Calculated properties

Compound; Space group; System; Method; Result
calcium gallium phosphide CaGa2P2; #194; -; a fit to the RPA's screening (on r²SCAN's bands); range-separation parameter 1.24 Å⁻¹
scandium zirconium nitride ScZr3N; #221; -; r2SCAN meta-GGA; incompressibility 128 GPa
calcium iron oxide CaFe3O5; #63; (132) facet; r2SCAN meta-GGA; surface energy per unit area 0.99 J/m²
calcium hafnium oxide Ca2HfO4; #55; -; r2SCAN meta-GGA; "self-trapped hole (STH) level above E_v 1.47 eV; self-trapping energy of the hole polaron 0.45 eV"